Crystal	System	Theory	Remark	Result
EtSH adsorbed on bare hexagonal La2O3(0001)	0.83 intact molecules per nm²	r2SCAN+rVV10	at best metastable, as a reacted form is lower in r2SCAN+rVV10	net atoms-in-molecules (Bader) charge on the adsorbate 0.01 e; vacuum level shift upon adsorption -0.23 eV
Mo(N(CH3)2)N adsorbed on Mo/N-terminated β-Mo2N(001)	-	rev-vdW-DF2	-	net QTAIM charge on the adsorbate -0.74 e; work function shift on adsorption at 1 adsorbate per 1.08 nm² -0.14 eV; largest harmonic frequency of the adsorbed species 3025 cm-1
CH₃N on Ir(111)	-	rev-vdW-DF2	-	net QTAIM charge on the adsorbate -0.44 e; work function shift on adsorption at 1 adsorbate per 1.03 nm² -0.61 eV; largest harmonic frequency of the adsorbed species 3006 cm-1
adsorbed H₂ on Ru(0001) (cyclopentadienyl precoverage 1.3 nm⁻²)	periodic surface cell of 1.59 square nanometres	rev-vdW-DF2	-	net QTAIM charge on the adsorbate -0.08 e; Δφ on adsorption -0.08 eV; largest harmonic frequency of the adsorbed species 2127 cm-1
HI adsorption on Si(100)-2×1 with a single H on each atom of every dimer	0.85 intact molecules per nm²	r2SCAN+rVV10	-	net atoms-in-molecules (Bader) charge on the adsorbate 0.01 e; vacuum level shift upon adsorption 0.05 eV
freestanding MoS₂ monolayer with adsorbed H₂S	0.72 intact molecules per nm²	r2SCAN+rVV10	-	net atoms-in-molecules (Bader) charge on the adsorbate 0.02 e; vacuum level shift upon adsorption 0.05 eV
HBr on N-precovered Mo(110) (8.0 N/nm²)	periodic surface cell of 1.12 square nanometres	rev-vdW-DF2	-	net QTAIM charge on the adsorbate 0.03 e; Δφ on adsorption -0.07 eV; largest harmonic frequency of the adsorbed species 2364 cm-1
P2 adsorbed on Si-terminated tetragonal MoSi2(112)	-	rev-vdW-DF2	the surface itself rearranges	net QTAIM charge on the adsorbate -1.30 e; work function shift on adsorption at 1 adsorbate per 1.24 nm² 0.05 eV; largest harmonic frequency of the adsorbed species 386 cm-1